Calculations on Al-site Zn (ZnAl) in cubic AlCuCo in F-43m, #216 (dopant: Zn, 12.5%) with DFT (r2SCAN) (remark: doubtful: the cells may differ in a second way, such as a distortion that only some of them made, so their differences needn't come from the stated change) yield a lattice constant a of 5.587 Å, a mean distance from the doped site to its 4 nearest neighbours of 2.374 Å and a change in volume per atom of 2.540 %.
Calculations on a substitutional Mg impurity (MgHg) (11-fold site) in hexagonal Hg in P6/mmm, #191 (sublattice concentration 1/27) with DFT-PBEsol (remark: doubtful) yield a lattice constant a of 5.225 Å and a lattice constant c of 3.043 Å.